Computed values

HSE06 ΔSCF on r²SCAN+rVV10 geometries gives a surface Al atom (bonded to 3 O, and to Cl of the adsorbate; 0.4 Å above the adsorbate-free surface's top heavy atom; Al-O 1.71 to 1.81 Å, Al-adsorbate Cl 2.23 Å) beside intact adsorbed SnCl4 on clean (0001)-oriented α-Al<sub>2</sub>O<sub>3</sub> surface (coverage 0.73 × 10¹⁴ cm⁻²) (remark: its lab check passed, but had no case like this; partly dissociated, with a bond stretched by over 18%; its calibration, in a metal, may not carry over; at best metastable, as a reacted form is lower) a core-level Al 2p3/2 binding energy (from the vacuum level of the adsorbate-free surface, calibrated to one measured line) of 78.78 eV.